Crystal & Case & Theory & Remark & Thermodynamically stable charge state with the Fermi level at the Si valence band maximum [e] & Thermodynamically stable charge state for E$_{F}$ at the Si CBM [e] \\
\hline
a regular Si-Si bond with added H near the interface of SiO2 on Si(001) & 0.2 Å into the amorphous SiO2 from interface 2 & TASK & one site in one model; shallow levels aren't counted; the passivant doesn't stay bonded at the defect; the defect moves or rebonds away from this site & 1 & -1 \\